Calculated properties

Compound, Space group, System, Method, Remark, Surface energy γ [J m-2]
hexagonal Ni3Sc2Si, P63/mmc, "(10-10) surface, 12.8 Å slab", r²SCAN, -, 2.0
ZnGaAsS, R3m, "(11-20) surface, 17.6 Å film", PET-OMAD-S (machine-learned potential), -, 0.5
monoclinic Ga2In2La3, C2/m, "(010) surface, 10.4 Å slab", HISS, doubtful: it includes the strain energy of another functional's geometry, 1.0
hexagonal AlCaAsO, P63mc, "(11-20) surface, 7.8 Å slab", SevenNet-l3i5 (machine-learned potential), -, 0.6
monoclinic Ti2In2O7, C2/m, "(110) surface, 15.6 Å slab", HSE, -, 1.0
Ti3Fe2Ga, P4/mmm, "(110) surface, 8.2 Å film", rMS-RPBEl, doubtful: it includes the strain energy of another functional's geometry, 2.1
rhombohedral Ni2TiZrGe2, R3m, "(11-20) surface, 6.0 Å slab", r2SCAN+rVV10, -, 2.5
tetragonal WCaO4, I41/amd, "(100) surface, 3.7 Å slab", MACE-MPA-0 (machine-learned potential), -, 0.4